Calculations on Sc4AsS3 [I4/mmm] with GGA-PBEsol yield a density of states within about 0.2 eV of the Fermi level of 0.461 states/eV per atom. With rev-vdW-DF2, we obtain for monoclinic BiS<sub>2</sub> [C2/m] (uniaxial [001] strain of +1.6%) a volume of 24.2 Å³/atom. With r²SCAN, we obtain for trigonal Rb<sub>2</sub>Pb<sub>2</sub>PAs [P3m1] an elastic constant C13 of 14.69 GPa, an elastic constant C33 of 35.22 GPa, an elastic constant C44 of 14.73 GPa, a Poisson's ratio (Hill average) of 0.252, a longitudinal speed of sound in a polycrystal of 2.804 km/s and a transverse speed of sound in a polycrystal of 1.615 km/s. Calculations on monoclinic In<sub>3</sub>Al<sub>3</sub>As<sub>4</sub>P<sub>2</sub> [Cm] (1.5 GPa) with GGA-PBEsol yield a hole mass (harmonic mean over directions) of 0.204 m_e. With PET-OMat-S (machine-learned potential), we obtain for tetragonal Hf<sub>5</sub>NbCo<sub>4</sub> [P4/mmm] a shear modulus (Hill average) of 49.39 GPa, a Young's modulus (Hill average) of 133.1 GPa, an elastic constant C11 of 213.5 GPa, an elastic constant C12 of 122.3 GPa, an elastic constant C13 of 115.7 GPa and an elastic constant C33 of 180.9 GPa. With r²SCAN, we obtain for TaPd3Rh5 [Imm2] a density of states within about 0.2 eV of the Fermi level of 1.008 states/eV per atom. Calculations on SnCu3O4 [Amm2] with r²SCAN (remark: doubtful: it includes the strain energy of another functional's geometry) yield an energy relative to the I-42m order of 27.04 meV/atom. With r²SCAN, we obtain for Ti3PbO [Pm-3m] (remark: doubtful) a volume of 15.5 Å³/atom. Calculations on triclinic C<sub>54</sub>H<sub>58</sub>Si<sub>2</sub> [P-1] with HSE06+D3(BJ) (remark: doubtful) yield a mean electron mass of 1.59 m_e. With Stillinger-Weber (force field), we obtain for ordered ZnSe0.25S0.25Te0.5 [Aem2] a shear modulus (Hill average) of 33.47 GPa, a Young's modulus (Hill average) of 88.38 GPa, a Poisson's ratio (Hill average) of 0.321, a longitudinal speed of sound in a polycrystal of 4.915 km/s, a transverse speed of sound in a polycrystal of 2.526 km/s and an elastic Debye temperature of 288.6 K. With DFT-LDA, we obtain for monoclinic CsRbLiSb [P2<sub>1</sub>/m] a computed band gap of 0.83 eV. With GGA-PBEsol, we obtain for rhombohedral Pb<sub>4</sub>CdS<sub>2</sub>Se<sub>3</sub> [R-3m] an elastic Debye temperature of 202.3 K.